Compound; Case; Functional; Remark; Result
Si(100) (2×1) dimer surface, one OH and one H per dimer, OH on the same-side atom of successive dimers; "reaction O-H* + O-SiH2Cl* → (O)2SiH2* + HCl (later ligand exchange; following O-H* + SiH2Cl2 → O-SiH2Cl* + HCl; the grafted Si is bonded to one O of the surface), surface cell area 1.18 nm²"; RPBE//r²SCAN+rVV10; r2SCAN+rVV10 missed its lab check on barriers; "energy barrier 1.33 eV; reverse activation energy from the adsorbed products 0.92 eV"
amorphous SiO2 surface bearing 4.1 OH per square nanometre; etch step (*O)3Si(OH) + HF(g) → (*O)3SiF + H2O(g) (HF replacing OH, with a neighbouring group of the surface as the proton's relay), initial first coordination shell of one Si: four O neighbors at 1.60, 1.63, 1.64, 1.64 Å, in-plane cell area 1.45 nm²; HSE06-D3(BJ)//r²SCAN+rVV10; "r2SCAN+rVV10 missed its lab check on barriers; one patch of a glass that a learned potential made; one site of one small amorphous model; the surface is metastable, as it has a lower form"; "barrier height measured from the adsorbed state 1.54 eV; transition-state energy relative to the separated reactants 1.01 eV; reverse activation energy from the adsorbed products 1.44 eV"